| Formula | Symmetry | Functional | Result |
|---|---|---|---|
| RuIrGaAl | #216 | r²SCAN | N(EF) 0.25 per eV per atom |
| YMg₃Cu | #65 | r²SCAN | N(EF) 0.52 per eV per atom |
| Ba2Pd2Ge | Fdd2 | r²SCAN | ΔEf -0.71 eV per atom |
| La₃Te₄Br | #62 | r2SCAN+rVV10 | elastic modulus c11 92.4 GPa; elastic modulus c12 38.4 GPa; elastic modulus c13 37.8 GPa; elastic modulus c22 95.9 GPa; elastic modulus c23 36.8 GPa; elastic modulus c33 94.4 GPa |
| W₅Rh₆Pt | #71 | r²SCAN | mean W Bader volume 13.7 Å3; mean Rh Bader volume 14.9 Å3; mean Pt Bader volume 16.9 Å3 |
| Ti₁₂CoGa₃ | #25 | r²SCAN | ΔEf -0.24 eV per atom |
| La3RhAg2In3 | P-62m | r²SCAN | silver 4d occupation number per atom 9.7; EF-referenced center of mass of the occupied Ag 4d partial DOS -5.34 eV; indium 5s occupation number per atom 1.2; EF-referenced center of mass of the occupied In 5s partial DOS -5.61 eV; indium 5p occupation number per atom 2.2; EF-referenced center of mass of the occupied In 5p partial DOS -2.14 eV |
| Mg₃MnPd₄ | #123 | r²SCAN | largest local spin moment inside an integration sphere 4.21 Bohr magnetons |
| CsKSnTeSe₂ | #2 | r2SCAN+rVV10 | magnitude of e²qQ/h at the K site 0.968 MHz; highest pure quadrupole resonance frequency of potassium 0.504 MHz; electric field gradient (EFG) Vzz at tin nuclei 12.9 ×10²¹ V/m²; ηQ(Sn) 0.82; electric field gradient (EFG) Vzz at tellurium nuclei -48.6 ×10²¹ V/m²; ηQ(Te) 0.51 |
| Cs₄K₂CuSi₂O₈ | #136 | r²SCAN | magnetic moment 0.06 μ_B/atom |
| V6GaGe | Pm-3 | r²SCAN | d ln M/d ln V 9.92; bulk modulus B 142 GPa |
| LiEu₃O₄ | #62 | r²SCAN | real permittivity ε′ at 633 nm 3.9; absorptive part ε2 of the complex permittivity for 633 nm light 2.4 |
| V₃Mo(PO₄)₆ | #1 | r2SCAN+U | mean atoms-in-molecules (AIM) charge on V 2.46 e; mean atoms-in-molecules (AIM) charge on Mo 2.58 e; mean atoms-in-molecules (AIM) charge on P 3.91 e; mean atoms-in-molecules (AIM) charge on O -1.39 e |
| LaRhSbO₆ | #149 | r²SCAN | ΔEf -2.00 eV per atom |
| ScMgNb | P4/nmm | r²SCAN | elastic modulus c11 127 GPa; elastic modulus c12 41.5 GPa; elastic modulus c13 50.2 GPa; elastic modulus c33 72.0 GPa; elastic modulus c44 38.1 GPa; elastic modulus c66 49.3 GPa |
| Cu₂Au₄Zn₃ | #12 | r²SCAN | real permittivity ε′ at 633 nm -15; absorptive part ε2 of the complex permittivity for 633 nm light 6.7 |
| Ir₄Al₈B | #142 | r²SCAN | mean Ir Bader volume 33.7 Å3; mean Al Bader volume 6.0 Å3; mean B Bader volume 7.8 Å3 |
| CoAgZn₂ | #123 | r²SCAN | average volume per atom 13.7 Å^3/atom |
| GdPdP | P63/mmc | r²SCAN | d ln M/d ln V 0.07; bulk modulus B 116 GPa |
| KLiPbCl₄ | #11 | r2SCAN+rVV10 | ΔEf -1.86 eV per atom |
| BaLaInSe4 | P21/m | HSE | computed smallest valence-to-conduction band separation at the same k-point 2.18 eV; bandgap calculated with spin–orbit coupling (SOC) 1.90 eV |
| CdVO₃Cl | #62 | r²SCAN | elastic modulus c44 28.4 GPa; elastic modulus c55 29.7 GPa; elastic modulus c66 17.8 GPa |
| pyrite-type CdO₂ | - | HSE | computed band gap 3.15 eV |
| CaMnTi(PO₄)₃ | #9 | r2SCAN+U | magnetic moment 0.22 μ_B/atom |